| compound | system | theory | remark | HOMO energy relative to the vacuum level on the atom's side [eV] | absolute LUMO level on the vacuum scale, atom side [eV] |
|---|---|---|---|---|---|
| individual Sr atom on a free-standing 1H-MoS₂ monolayer in which O occupies one S site of the upper S plane | at the site where it settles coming from above, 81 atoms per repeat unit of the sheet | HSE06+rVV10 on r²SCAN+rVV10 geometries | the spin state depends on the k-mesh | -3.65 | -3.16 |
| Re adatom on freestanding 1T-PtSe₂ (monolayer) with an isolated Pt vacancy | at the site where it settles coming from above, 47 atoms per repeat unit of the sheet | r²SCAN+rVV10 | - | -4.87 | -4.51 |